First-principles data

BN [Fmm2] | rev-vdW-DF2 | E − E(P63/mmc) -0.01 meV per atom
NbN [P63mc] | PET-OMat-S (machine-learned potential) | E − E(P63/mmc) 350.6 meV per atom
TiP [P-6m2] | AM05 (remark: doubtful: it includes the strain energy of another functional's geometry) | E − E(P63/mmc) 77.64 meV per atom
InS [P63/mmc], started as NiAs type | rev-vdW-DF2 (remark: doubtful: it includes the strain energy of another functional's geometry) | E − E(P63/mmc) 108.5 meV per atom
CuSe [Fm-3m] | PBEsol (remark: doubtful: it includes the strain energy of another functional's geometry) | E − E(P63/mmc) 17.23 meV per atom
rhombohedral graphite (C) [R-3m], started as R-3m (form 2) | rev-vdW-DF2 | E − E(P63/mmc) 0.15 meV per atom
MgO | SevenNet-l3i5 (machine-learned potential) | E − E(P63/mmc) -39.95 meV per atom